HSE06 hybrid DFT gives the (11-20) surface plane of cesium nickel bromide (CsNiBr3) [P63/mmc] (7.4 Å film) a surface energy γ of 0.1 J/m².

WC gives the (11-20) surface of CaRuGa2 [R-3m] (10.5 Å film) (remark: doubtful: it includes the strain energy of another functional's geometry) a surface energy γ of 1.4 J/m².

DFT-LDA predicts that the (11-20) surface plane of SrPbSe2 [R-3m] (8.7 Å film) (remark: doubtful: it includes the strain energy of another functional's geometry) has a surface energy γ of 0.7 J/m².

HSEsol gives the (100) surface plane of MoIr2 [Pnma] (9.5 Å film) (remark: doubtful: it includes the strain energy of another functional's geometry) a surface energy γ of 3.7 J/m².